Calculated properties

crystal	case	functional	remark	result
earliest intermediate in the cleavage of the Zr-O bond joining Zr(OH)F2 to OZr(OH)3 (a ZrO2 cluster model) by aqueous HF with H3O⁺	3 further explicit waters, etchant at 1 mol/L, its parts already together, a path on which the metal first binds the new group; at this point: with the bond whole and a new group other than water on the metal	B3LYP-D4/C-PCM	-	interatomic distance r(Zr-O) for the bond to the departing group 1.955 angstrom
α-cristobalite SiO2(101) surface with 4.9 single silanol groups per nm²	O atom (bonded to C and Nb; one of 5 alike) of intact adsorbed Nb(OEt)5, areal coverage of 0.61 per square nanometer	PBEsol ΔSCF on r²SCAN+rVV10 geometries	not checked against measurements	core-level O 1s binding-energy shift (relative to O bonded to C and Nb in gaseous Nb(OEt)5) -0.25 eV
a-InZnO (In:Zn = 1:1)	O atom (bonded to 4 In at 2.05 to 2.35 Å), defect-free, melt-quenched sample 6	r2SCAN meta-GGA	such values missed their lab check; a learned potential made the glass	¹⁷O quadrupolar coupling constant C_Q 1.98 MHz; EFG asymmetry parameter η 0.18
restructured amorphous Si3N4 surface with F and NH, at a HF coverage of 3.4 nm⁻²	removal of one surface atom as NH3(g), 1.16 nm² surface cell	r²SCAN+rVV10	not checked against measurements; a rebuilt layer, which a real surface needn't reach; an upper bound; one patch of a glass that a learned potential made	ΔE_removal at the most favorable site found, with any ligands drawn from the surface 0.76 eV
cubic diamond (carbon)	Al_C-Mg_C complex, +1 charge state, spin-1, near-C_3v symmetry	DD-PBE0 on HSE06 geometries	such values missed their lab check; not corrected for spin contamination	spin-spin dipolar zero-field splitting parameter D 2321 MHz; magnitude of the zero-field splitting parameter E (spin-spin contribution only) 0.00 MHz
non-crystalline InGaZnO4	O vacancy holding one H (charge 0; as H on metal; the missing O was bonded to 2 In and 1 Zn; nearest metals In at 2.0 Å, In at 2.0 Å, Zn at 2.2 Å, Ga at 2.9 Å and Ga at 3.0 Å)	HSE06 hybrid DFT	not checked against measurements; a learned potential made the glass; it may ionize in a larger cell	excess energy over the mean of the next higher and next lower charge states (positive means never the ground state) 0.68 eV
an O vacancy with added S near the interface of HfO2/SiO2 on Si(001)	0.1 Å into the amorphous SiO2 from interface 1, the upper (001) face of Si against SiO2	HISS	one site in one model; includes a wider rearrangement of the stack; not checked against measurements	S binding energy at fixed charge state q = 0 (free-atom reference, positive = bound) 3.77 eV; S binding energy with respect to the isolated atom, Fermi energy at the valence-band edge of Si (positive if binding is favourable) 3.77 eV; binding energy relative to an isolated S atom with the Fermi level at Si midgap (positive = bound) 3.77 eV; dissociation energy to release a free S atom with the Fermi level at the CBM of Si (positive if bound) 3.77 eV
gallium(III) arsenide	Si_Ga-H_i complex, charge +1, spin 1/2, about C3v symmetry, nucleus: Si with 1 H at 1.54 Å and 3 As at 2.36 Å, part of the defect, 3.4 Å from the atom with the most spin	DD-PBE0 on HSE06 geometries	this charge is never the stable one	Voronoi atomic spin population ρ 0.129 electrons